Calculated properties

crystal & space group & system & theory & result \\
\hline
ZnBeSiGeAs4 & C2, monoclinic & I-4 configuration & Hartree-Fock & calculated band gap 6.73 eV \\
Ni3RuY4 & I4/mmm, tetragonal & - & HSE & enthalpy of formation -0.40 eV per atom \\
TaMoCo5Pt & P1 & - & GGA-PBEsol & electronic DOS in a window of about ±0.4 eV centered on the Fermi energy 0.837 states/eV per atom; spin polarization around the Fermi energy -9.20 %; maximum spin magnetic moment on a single atom 0.524 Bohr magnetons; energy relative to the ordered Amm2 structure -2.268 meV atom⁻¹ \\
CuLaGe & P-6m2, hexagonal & -0.75% (0001) biaxial strain & r²SCAN & cell volume per atom 21.8 Å3/atom \\